crystal  symmetry  case  theory  result
hexagonal lithium phosphide  P63/mmc, hexagonal  300 K  r²SCAN  lattice contribution to the thermal conductivity 3.6 W/m-K; lattice thermal conductivity κ_pure of isotopically pure material 3.6 W/m-K; lattice thermal conductivity at a crystallite size of 100 nm 3.1 W/m-K; lattice contribution to the thermal diffusivity 1.5 mm²/s; constant-volume heat capacity 2.34 MJ/(m³ K); anharmonic linewidth/frequency (heat-capacity-weighted, %) 5.6
tantala (Ta2O5)  Cm, monoclinic  600 K  r²SCAN  lattice thermal conductivity along the a axis 1.8 W/m-K; b-axis lattice thermal conductivity 1.5 W/m-K; lattice thermal conductivity κl in the c direction 2.3 W/m-K